Simulation summary

Within r²SCAN, orthorhombic TiMo2Si6 (#21) is found to have an E_form of -0.47 eV per atom. Within r²SCAN, monoclinic Y2Nb2C3 (#12) is found to have an E_form of -0.58 eV per atom. Within r²SCAN, orthorhombic Ti6SiN4 (#63) is found to have an E_form of -1.62 eV per atom. Within r²SCAN, trigonal Ba10(PO4)6S (#147) is found to have an E_form of -3.10 eV per atom. orthorhombic LiScSi2 (#62) was studied in r²SCAN, where its E_form equals -0.48 eV per atom. Within r²SCAN, rhombohedral Zn2In2O5 (#160) is found to have an E_form of -1.66 eV per atom. tetragonal CuHg2InS4 (#121) was studied in r²SCAN, where its E_form equals -0.42 eV per atom. hexagonal Ti3Nb2Ge3 (#193) was studied in r²SCAN, where its E_form equals -0.64 eV per atom. Within r²SCAN, rhombohedral La2SeF4 (#166) is found to have an E_form of -4.03 eV per atom. LaP2 (Cc) was studied in r²SCAN, where its E_form equals -1.27 eV per atom. Within PBE0, monoclinic Hf3SnO8 (#3) is found to have an E_form of -3.13 eV per atom. hexagonal ReRu3 (#194) was studied in r²SCAN, where its E_form equals -0.09 eV per atom. orthorhombic LaGeBi (#63) was studied in DFT-LDA, where its E_form equals -0.76 eV per atom. Within r²SCAN+rVV10, SrZn2P2 (P-3m1) is found to have an E_form of -0.84 eV per atom. Within r²SCAN+rVV10, tetragonal CaHfPt (#129) is found to have an E_form of -0.79 eV per atom. Within r²SCAN+rVV10, kesterite Cu2ZnSiTe4 is found to have an E_form of -0.21 eV per atom. Within r²SCAN, monoclinic Na6TeO6 (#14) is found to have an E_form of -1.55 eV per atom. orthorhombic Sc2TiO5 (#36) was studied in r²SCANh, where its E_form equals -3.70 eV per atom. Within r²SCAN, YFe10Si2 (Immm) is found to have an E_form of -0.19 eV per atom. rhombohedral PaV3O6 (#146) was studied in r²SCAN+U, where its E_form equals -2.85 eV per atom. Within r²SCAN, orthorhombic Sr2CeO4 (#55) is found to have an E_form of -3.33 eV per atom. Within r²SCAN, orthorhombic SrNbO3 (#62) is found to have an E_form of -3.10 eV per atom. CuGeAsSe (Pca21) was studied in HSE, where its E_form equals -0.22 eV per atom. Within r²SCAN, orthorhombic Y2SbSe (#59) is found to have an E_form of -1.71 eV per atom.